DFT results

Interstitial Ir in β-Si3N4 in P63/m (charge +1, spin 1, about S6 symmetry, nucleus: Si with 4 N at 1.71 to 1.76 Å, 2.81 Å from the atom with the most spin, mean of 6 alike) was studied in HSE, where its atomic spin population (Voronoi partitioning) equals -0.003 electrons and its p contribution to the site's PAW-sphere spin magnetisation equals -0.002 electrons. Within PBEsol on HSE06 geometries, the (Y_Zr–F_O) defect complex in baddeleyite (ZrO2) (charge -1, spin 1/2, on the O site with 3 Zr at a mean 2.09 Å, about C1 symmetry, nucleus: Y with 6 O at 2.16 to 2.34 Å and 1 F at 2.24 Å, part of the defect, 4.24 Å from the atom with the most spin) is found to have an atomic spin population (Voronoi partitioning) of 0.001 electrons. the formation of HCOO* and H* from HCOOH* on the Ru(10-15) slab with EtCp preadsorbed at a surface density of 1.8 nm⁻² (simulation cell of 1.69 nm² in the surface plane) was studied in r2SCAN+rVV10//rev-vdW-DF2 (remark: the same calculation in rev-vdW-DF2 missed its lab check on clean surfaces' barriers; an adsorbed state may be short-lived), where its activation energy from the adsorbed reactant equals 0.56 eV. Within PBEsol on r2SCAN geometries, Bi on Hf's site in HfB2 in P6/mmm (remark: not checked against measurements; may not be converged with the cell's size) is found to have a dissolution energy of Bi with elemental bulk Bi and Hf as reference states of 8.73 eV. Within optB88-vdW//rev-vdW-DF2, SiH2CH3 adsorbed on Co/Si-terminated CoSi(100) precovered with 0.6 iPr-dad per nm² (1.56 nm² cell, iPr-dad: 1,4-diisopropyl-1,4-diazabutadiene) (remark: the same calculation in rev-vdW-DF2 missed its lab check on clean surfaces) is found to have a ΔE_f (vs. CH4(g), SiH4(g), H2(g)) of -1.03 eV. the reaction NH3* + O* → NH2* + OH* on the Ir(100) surface was studied in harmonic transition-state theory on RPBE//rev-vdW-DF2, where its log10(k_rev/s⁻¹) at 300 °C, per site at unit coverages equals 6.5. A Si atom (in Cl5Si2; bonded to 3 Cl and Si) of the adsorbed product of the step O-H* + Si2Cl6 → O-Si(SiCl3)Cl2* + HCl (SiCl3 = trichlorosilyl) on OH-terminated α-quartz SiO2(0001) with 9.7 OH nm⁻² as geminal silanols (coverage 0.70 × 10¹⁴ cm⁻²) was studied in PBEsol ΔSCF on r2SCAN+rVV10 geometries (remark: its lab check passed, but had no case like this; the product may have lower forms), where its Si 2p3/2 binding energy (referenced to the vacuum level of the adsorbate-free surface, calibrated to one measured line) equals 108.46 eV and its silicon 2p3/2 core-electron binding energy shift (ΔCEBE) from the same level in the substrate equals 0.02 eV. Within rev-vdW-DF2, the reaction dmap* → CH3N(CH3)CH2C(CH3)O* + H* on Al-terminated Ni2Al3(10-11) (dmap: 1-dimethylamino-2-propoxide) (remark: not checked against measurements) is found to have a reaction energy for separately adsorbed reactants and products of -0.05 eV. A free-standing (110) slab, 2.96 nm thick, of cubic Rh in Fm-3m, #225 (22 atomic layers thick, [001] transport direction, T = 300 K) was studied in PBEsol + non-self-consistent spin-orbit coupling on rescaled r2SCAN geometries (remark: not checked against measurements; functionals differ widely on its moments), where its ballistic conductance per unit width equals 51.8 G₀/nm, its area-normalized ballistic conductance equals 1.36 ×10¹⁵ S/m², its ballistic conductance per area normalized to the bulk value equals 0.582 and its σ/σ_bulk (same constant τ) equals 0.350. GaN (P63mc) with As on 2.78% of the N sites (1.2×10²¹ cm⁻³) (periodic array of neutral dopants, at the undoped r2SCAN lattice, no spin-orbit coupling) was studied in LAK on r2SCAN geometries (remark: not checked against measurements), where its impurity potential seen by electrons 1.21 eV from E_C at a crystal momentum transfer of 0.61 Å⁻¹ (rms matrix element × V_cell) equals 29 eV Å³. Within HSE, an O vacancy in a stack of amorphous SiO2 between TiN(001) electrodes with 1.7 more O per nm² (6.2 Å from the electrode's outer plane at interface 2, in the amorphous SiO2, at a site bonded to 2 Si, 8.6×10¹³ per cm²) (remark: one site in one model; not checked against measurements) is found to have a formation energy at the metal gate Fermi level, chemical potential from O2 molecules of 5.55 eV, a ΔE_scav for this O taking an inner N site of the electrode, with the N displaced towards or into the interface, negative if favorable of 3.98 eV, an O scavenging energy with this site's O substituting at an already empty N site in the electrode (negative = energy gain) of 1.41 eV and a reaction energy for moving this site's oxygen atom to the nearer interface (negative = exothermic) of 1.31 eV. Within GGA-PBEsol, interfacial Nb in the Cu(111)/Ta-TaN(0001) coincidence interface (Ta-terminated TaN, WC structure type) (interfacial solute density of one atom per 0.66 nm², 4:3 surface cells in coincidence at 30°, TaN side strained by -0.6% and -0.6%) (remark: the same calculation in r2SCAN missed its lab check; an idealized interface, with no sites tried inside the TaN; the conductor would break within itself first) is found to have a free-surface minus interface segregation energy per solute atom (Rice-Wang, negative = embrittling), with the solute on the TaN fracture surface of 0.87 eV. The reaction B-O + HCl → B-Cl + H-O of one molecule with one B-O bond in BSG dielectric containing four boron atoms per 15 silicon atoms (represented by Si30B8O72) (for one 1.37 Å bond taken as typical, with O (linking 1 B and 1 Si at 131°) displaced from the attacked B (3-fold coordinated by O)) was studied in r2SCAN on r2SCAN+rVV10 geometries (remark: the same calculation in r2SCAN+rVV10 missed its lab check on reaction energies; the glass is a bond-switching model), where its ΔE_r with respect to the isolated gas molecule and the empty glass host (exothermic if < 0) equals 0.76 eV. Within RPBE//rev-vdW-DF2, adsorbed SiH3SiH2SiH2 on Si-terminated NiSi2(111) carrying 15.6 pre-adsorbed Ni per nm² (simulation cell of 1.15 nm² in the surface plane) (remark: the same calculation in rev-vdW-DF2 missed its lab check on clean surfaces; an adsorbate has partly split; an adsorbed state may be short-lived) is found to have a formation energy ΔE_f with respect to gaseous SiH4 and H2 of -2.26 eV. Within r²SCAN, Be migration by the vacancy mechanism in cubic Y2O3 in Ia-3 (path: the lowest for long-range travel, on Y's site, paired with a vacancy of Y, charge -4) (remark: the pair may not be bound; a rival form or path lies close; not checked against measurements) is found to have a migration volume ΔV_m = ∂E_m/∂P of 2.5 Å3, a dE_m/dε for in-plane biaxial strain, (001) plane (ε > 0 in tension, min. over orientations) of -155 meV/%, a dE_m/dε for in-plane biaxial strain, (001) plane (ε > 0 in tension, max. over orientations) of 98 meV/%, a min. dE_m/dε over orientations (uniaxial stress ∥ [110], tensile ε > 0) of -108 meV/% and a maximum strain derivative of the migration barrier over orientations, uniaxial stress along [110] (tensile strain positive) of 53 meV/%. Within r2SCAN+rVV10, initially bare 4H-SiC(11-20), after adsorbing 11.2 HCl per nm² (1.07 nm² cell) (remark: a rebuilt layer, which a real surface needn't reach) is found to have a mean atoms-in-molecules (AIM) charge by Bader partitioning for added Cl with Si coordination number 1 of -0.77 e and an average Cl-Si distance for added Cl with 1 bonded Si neighbors of 2.059 Å.